DFT results

DFT (r2SCAN) predicts that the neutral Ti vacancy (VTi) in MoSi2-type Ti2Pd (I4/mmm, no. 139) (at the Ti-rich extreme) (remark: ends as Pd on Ti's site beside a vacancy of Pd) has a defect formation energy of 2.42 eV.

hybrid DFT (HSE06) gives a defect pair of C on the O site and Ta on the Hf site (CO–TaHf) in monoclinic HfO2 (P21/c, no. 14) (remark: at or just beyond a band edge in HSE06) a transition level above valence band (-2/-3) of 5.99 eV and a transition level below conduction band (-2/-3) of -0.30 eV.

DFT (r2SCAN) gives the (111) surface of BaSrMg2 (Fm-3m) (ending in half a plane of Sr over Mg) an outer atoms move out from slab middle (Sr) of -0.10 Å.

DFT (r2SCAN) predicts that the neutral Bi vacancy (VBi) in orthorhombic BiTaO4 (at the Bi-rich extreme) has a unrelaxed formation energy of 9.32 eV and a change of net moment of 1 μB.

r2SCAN+rVV10 gives rhombohedral AlSnSe (R-3m, no. 166) an exfoliation energy of 14.8 meV/Å², an exfoliation energy of 35 meV/atom, a layer states at Fermi level of 0.17 per eV per atom, a layer band overlap of 0.20 eV and a layer work function of 3.72 eV.

DFT (r2SCAN) gives the (100) surface of TbO(OH) (P21/m) (ending in H over 2 O) (remark: 4f levels left out) an empty surface states below conduction bottom of 0.26 eV and a tensile surface stress averaged over directions of 1.6 N/m.

r2SCAN with HSE06 band edges gives N on the S site (NS) in rhombohedral Mg2SeS (R-3m, no. 166) (remark: further charges may be stable) a zero phonon line (electron capture at charge 0) of 2.71 eV, a relaxation energy (electron capture at charge 0) of 0.76 eV, a mean phonon energy (electron capture at charge 0) of 32 meV, a lower bound on the Huang Rhys factor (electron capture at charge 0) of 23.3, a classical barrier to nonradiative capture (electron capture at charge 0) of 1.27 eV and an emission peak if radiative (electron capture at charge 0) of 1.96 eV.

DFT (r2SCAN) gives rhombohedral Mg2Ni3P(10-11) surface (R-3m, no. 166) (Mg-terminated, with Ni beneath and, on the other side, Ni2P-terminated, with Mg beneath) a mean surface energy of 1.55 J/m² and a mean tensile surface stress averaged over directions of 1.7 N/m.

r2SCAN with HSE06 band edges predicts that the Zn vacancy (VZn) in rhombohedral KZn4P3 (R-3m, no. 166) (6c site (0, 0, 0.2), most favorable growth conditions for this defect) has a formation energy with Fermi level at valence band top (charge +2) of 1.29 eV, a formation energy with Fermi level at valence band top (charge 0) of 0.79 eV and a formation energy with Fermi level at valence band top (charge -2) of 1.39 eV.

r2SCAN with HSE06 band edges predicts that Ta on Lu's site in LuTaO4 (I41/a) (remark: further charges may be stable) has a unpaired electrons (charge +2) of 0.00, a unpaired electrons (charge +1) of 1 and a unpaired electrons (charge 0) of 2.

DFT (r2SCAN) gives tetragonal Na2Ti2Sb2O(101) surface (I4/mmm, no. 139) (TiO-terminated, with Na beneath and, on the other side, Na-terminated, with Sb beneath) a mean surface energy of 0.76 J/m² and a mean tensile surface stress averaged over directions of 0.9 N/m.

DFT (r2SCAN) predicts that the (0001) surface of ErCuIn (P-62m) (ending in Cu2In3 over Er3Cu) has a work function of 4.35 eV.